When CaCu₂Zn₃O₆ (P31m) is calculated with MACE-MPA-0 (machine-learned potential), the E_f is -1.4 eV/atom.
We ran DFT (PBEsol) on MnGaAl₂ (I4/mmm) and found that its net magnetization is 0.5 μB/atom.
When ZrTi₅S₈ (Cmmm) (ε_[001] = +3%, uniaxial) is calculated with r2SCAN meta-GGA, the longest center-to-vertex distance in the Ti coordination polyhedron is 2.515 angstrom and the mean ε_trans is -0.813 %.
In the lab, Cs2O (hexagonal, R-3m) shows a formation enthalpy of -346 kJ/mol (298 K). We ran rev-vdW-DF2 on Cs₂O (caesium oxide) (R-3m) and found that its E_f is -1.2 eV/atom.